Calculated properties

Crystal	System	Functional	Remark	Result
perovskite (SrTiO3)_8 containing 1 Ti-site Ta and 1 O-site N	stress-free P1 cell, most stable ordering found, pseudocubic frame with a ≤ b ≤ c	r²SCAN+rVV10	this method missed its lab check; the cell is polar, so this may be a frozen ferroelectric's response; omits the quantum motion that keeps real SrTiO3 non-polar	soft-mode frequency (E ∥ a) 44 cm-1; wavenumber of the soft transverse optical phonon polarised along b 44 cm-1; frequency of the soft mode polarized along c 165 cm-1; soft-mode fraction of the ionic dielectric tensor component ε_ion,aa 0.11; soft-mode dielectric strength normalised to the sum over all polar phonons (E ∥ b) 0.19; soft-mode fraction of the ionic dielectric constant along c 0.16
parallel-aligned MoSe2 bilayer undergoing in-plane interlayer translation from AbA BcB to AbA CaC registry	under 8 GPa of vertical compressive stress, atomic planes lettered upward, capitals mark anions	optB86b-vdW	not checked against measurements; sensitive to the choice of valence shells	FK-model line energy of a shear stacking boundary 1.787 eV/nm; tensile domain-wall energy per unit length in the FK model 2.856 eV/nm; tensile domain wall thickness in the FK model 3.04 nm
Co at the (10-13)[1-210] symmetric tilt grain boundary in hcp Ru	substituting for Ru, 4.5 solute atoms per nm²	r2SCAN	the functionals differ on the solute's moment	Co dopant magnetic moment 1.82 μB
an isolated pair of neutral He and Y atoms	lowest electronic state found	scalar-relativistic r²SCAN	-	HOMO energy at 0.3 Å -4.17 eV; HOMO energy at 0.35 Å -3.98 eV; HOMO energy at 0.4 Å -3.84 eV; HOMO energy at 0.45 Å -3.64 eV; HOMO energy at 0.5 Å -3.50 eV; HOMO energy at 0.6 Å -3.31 eV
amorphous Al2O3 with 7.2×10¹⁴ OH/cm²	tetrakis(dimethylamido)hafnium adsorbed on a full inhibitor layer of ethanol (bound by EtOH + OH* → C2H5O* + H2O; 5.4 per nm²), lateral cell area: 1.11 nm²	HSE06-D3(BJ)//r²SCAN+rVV10	not checked against measurements; one patch of a glass that a learned potential made; the slab has a lower form	energy change on adsorption of the intact molecule (negative if bound) -0.80 eV
gaseous LuBr2⁻	singlet, anion of: lutetium dibromide	ωB97X-D3(BJ)	-	zero-point energy correction 0.026 eV
fluorinated monoclinic ZrO2(-111), with 18.0 F per nm²	etch step *ZrF4 + HF(g) → *ZrF4-F + H (on 1 O) (HF splitting its H-F bond), at a site with one Zr that starts bonded to O at 1.97, O at 1.99, O at 2.24, F at 2.02, F at 2.07, F at 2.16 and F at 2.36 Å, 1.33 nm² cell	HSE06-D3(BJ)//r²SCAN+rVV10	the surface is metastable, as it has a lower form	computed band gap of the thin slab before the reaction step, including surface states 5.85 eV; highest occupied level of the slab relative to the vacuum level before reaction -10.5 eV; position of the slab's lowest empty level prior to reaction, with the vacuum level set to zero -4.65 eV; computed transition-state bandgap of the thin slab with surface states 5.76 eV
bare Mo(110)	surface Mo atom (bonded to 10 Mo, and to Cl of the adsorbate; level with the adsorbate-free surface's top heavy atom; one of 6 alike) beside reacted SOCl2 (split into S (on Mo), O (on Mo) and 2 × Cl (on Mo)), coverage 0.89 per nm²	RPBE ΔSCF on r²SCAN+rVV10 geometries	other products may be lower	Mo 3d5/2 core-level binding energy (CLBE, Fermi-level reference, aligned to one measured peak) 227.72 eV; ΔE_B(Mo 3d5/2) relative to the substrate line -0.17 eV